| crystal | symmetry | system | theory | result |
|---|---|---|---|---|
| C | Fd-3m | Pd on C's site, charge -2, spin 1, about C3v symmetry | PBEsol on HSE06 geometries | integrated spin density summed over all C sites 1.45 electrons; integrated spin density summed over all Pd sites 0.55 electrons |
| 4H-SiC | P63mc | Mg on Si's site next to interstitial C, 4H polytype, charge -1, spin 1/2, on the quasi-cubic site of Si, about Cs symmetry | DD-PBE0 on HSE06 geometries | integrated spin density summed over all C sites 0.76 electrons; integrated spin density summed over all Mg sites 0.00 electrons; integrated spin density summed over all Si sites 0.24 electrons |